Calculated properties

rev-vdW-DF2 gives subsurface fluorine occupying an interstitial position in Rh(111) (the most weakly bound atom of an adsorbed layer of 5.3 F atoms/nm² (3 per cell), with the others left on the surface, most stable site 2.15 to 4.3 Å deep) (remark: a host atom moved far off its site; metastable, as a structure with a displaced host atom lies lower) a height of F above the clean surface's top atoms of -2.65 Å, a distance from F to the nearest Rh of 2.07 Å, a distance from F to the nearest other F of the layer of 4.76 Å and a Bader charge of F of -0.67 e.